Simulation summary

Compound, System, Theory, Remark, Result
AlSb (F-43m) with Ge on 3.12% of the Al sites (5.4×10²⁰ cm⁻³), "periodic array of neutral dopants, at the undoped r2SCAN+rVV10 lattice, no spin-orbit coupling", LAK on r²SCAN geometries, not checked against measurements, "calculated minority-spin in-gap impurity band centroid above the valence band edge 1.50 eV; calculated bottom of the in-gap minority-spin impurity band, measured from the valence band maximum 1.14 eV; calculated energy above E_v of the top of the minority-spin impurity band in the band gap 1.62 eV; filling fraction of the minority-spin dopant-induced band in the bandgap 5 %; in-gap IB weight on Ge (minority spin, ↓) 20 %; weight of the minority-spin in-gap impurity band on the neighbors of Ge 47 %"
cubic BN (F-43m) with Ge on 6.25% of the N sites (5.3×10²¹ cm⁻³), "periodic array of neutral dopants, at the undoped r2SCAN lattice, site symmetry -43m, no spin-orbit coupling", LAK on r²SCAN geometries, "not checked against measurements; another form is close in energy, and other methods may prefer it; its carriers are neither clearly free nor bound; the valence band edge is ill-defined", "calculated minority-spin in-gap impurity band centroid above the valence band edge 1.98 eV; calculated bottom of the in-gap minority-spin impurity band, measured from the valence band maximum 1.58 eV; calculated energy above E_v of the top of the minority-spin impurity band in the band gap 2.53 eV; filling fraction of the minority-spin dopant-induced band in the bandgap 67 %; in-gap IB weight on Ge (minority spin, ↓) 35 %; weight of the minority-spin in-gap impurity band on the neighbors of Ge 30 %"
InGaZnO4 (R3m) with Pb on 11.1% of the Ga sites (1.4×10²¹ cm⁻³), "crystal with Ga and Zn in separate layers, periodic array of neutral dopants, at the undoped r2SCAN lattice, no spin-orbit coupling", TASK on r²SCAN geometries, not checked against measurements, "calculated minority-spin in-gap impurity band centroid above the valence band edge 2.24 eV; calculated bottom of the in-gap minority-spin impurity band, measured from the valence band maximum 1.81 eV; calculated energy above E_v of the top of the minority-spin impurity band in the band gap 2.35 eV; filling fraction of the minority-spin dopant-induced band in the bandgap 0.0 %; in-gap IB weight on Pb (minority spin, ↓) 35 %; weight of the minority-spin in-gap impurity band on the neighbors of Pb 47 %"
carbon-doped GaAlAs2 (P-4m2) containing 6.8×10²⁰ cm⁻³ of substitutional C_Ga (6.25% of that sublattice), "ordered alloy, periodic array of neutral dopants, at the undoped r2SCAN lattice, no spin-orbit coupling", TASK on r²SCAN geometries, not checked against measurements, "calculated minority-spin in-gap impurity band centroid above the valence band edge 1.54 eV; calculated bottom of the in-gap minority-spin impurity band, measured from the valence band maximum 1.04 eV; calculated energy above E_v of the top of the minority-spin impurity band in the band gap 1.68 eV; filling fraction of the minority-spin dopant-induced band in the bandgap 12 %; in-gap IB weight on C (minority spin, ↓) 21 %; weight of the minority-spin in-gap impurity band on the neighbors of C 37 %"